Calculations on Zr7Rh2Pt2 [Imm2, No. 44] with DFT (r2SCAN) yield a color coordinate L* of 79, a CIELAB a* of 1, a CIELAB b* of 4 and a CIELAB chroma C* of 5.

With DFT (r2SCAN), we obtain for CaScGe [P4/nmm, No. 129] a color coordinate L* of 72, a CIELAB a* of 4, a CIELAB b* of 0.00 and a CIELAB chroma C* of 4.

With DFT (r2SCAN), we obtain for Ba3Cu3Ga8 [Immm, No. 71] a color coordinate L* of 80, a CIELAB a* of 1, a CIELAB b* of -2 and a CIELAB chroma C* of 2.

Calculations on Sr6MgZn5 [Cmmm, No. 65] with DFT (r2SCAN) yield a color coordinate L* of 82, a CIELAB a* of -2, a CIELAB b* of -1 and a CIELAB chroma C* of 2.

Calculations on ZrMo3 [P4/mmm, No. 123] with DFT (r2SCAN) yield a color coordinate L* of 81, a CIELAB a* of 4, a CIELAB b* of 2 and a CIELAB chroma C* of 5.

With DFT (r2SCAN), we obtain for ZrRh2Cu [P4/mmm, No. 123] a color coordinate L* of 81, a CIELAB a* of -3, a CIELAB b* of -3 and a CIELAB chroma C* of 4.

Calculations on Y3Ni4Al2 [C2/m, No. 12] with DFT (r2SCAN) yield a color coordinate L* of 80, a CIELAB a* of 0.00, a CIELAB b* of 5 and a CIELAB chroma C* of 5.

With DFT (r2SCAN), we obtain for Cu2ZnSi [R3m, No. 160] a color coordinate L* of 88, a CIELAB a* of -1, a CIELAB b* of 8 and a CIELAB chroma C* of 8.

With DFT (r2SCAN), we obtain for Y6Pd2Al [Immm, No. 71] a color coordinate L* of 79, a CIELAB a* of -3, a CIELAB b* of 3 and a CIELAB chroma C* of 4.

With DFT (r2SCAN), we obtain for Cu2PdSe4 [Imma, No. 74] a color coordinate L* of 80, a CIELAB a* of -4, a CIELAB b* of 4 and a CIELAB chroma C* of 6.

With DFT (r2SCAN), we obtain for Zr2Ru12Si7 [P-6, No. 174] a color coordinate L* of 79, a CIELAB a* of -2, a CIELAB b* of -1 and a CIELAB chroma C* of 2.

With DFT (r2SCAN), we obtain for Ca6ZnGa [I4/mmm, No. 139] a color coordinate L* of 86, a CIELAB a* of -1, a CIELAB b* of 18 and a CIELAB chroma C* of 18.